The (001) surface plane of K2MgH4 (I4/mmm, tetragonal) (13.4 Å film) was studied in r²SCAN+rVV10 (remark: doubtful: it includes the strain energy of another functional's geometry), where its specific surface energy equals 0.21 J/m².
The (001) surface plane of Zr3CoGe2 (Pnma, orthorhombic) (5.2 Å film) was studied in r²SCAN+rVV10 (remark: doubtful: it includes the strain energy of another functional's geometry), where its specific surface energy equals 1.96 J/m².
Within LDA, the (100) surface plane of KAuCl2 (C2/m, monoclinic) (4.1 Å film) (remark: doubtful: it includes the strain energy of another functional's geometry) is found to have a specific surface energy of 0.12 J/m².
Within PBEsol, the (100) surface plane of Ta4Mo (I4/m, tetragonal) (18.2 Å film) is found to have a specific surface energy of 3.09 J/m².
The (101) surface plane of Mo3Ge2Si4 (I4/mmm, tetragonal) (9.6 Å film) was studied in HSE06 (remark: doubtful: it includes the strain energy of another functional's geometry), where its specific surface energy equals 2.63 J/m².
Within PBEsol, the (010) surface plane of NbRuP (Pnma, orthorhombic) (3.7 Å film) is found to have a specific surface energy of 2.66 J/m².
The (10-10) surface plane of ScAl2 (P63/mmc, hexagonal) (9.2 Å film) was studied in PET-MAD-S 1.6 (machine-learned potential), where its specific surface energy equals 1.42 J/m².
The (110) surface plane of Ta2NbRu2Cu (P4mm, tetragonal) (6.4 Å film) was studied in HSE12s (remark: doubtful: it includes the strain energy of another functional's geometry), where its specific surface energy equals 2.35 J/m².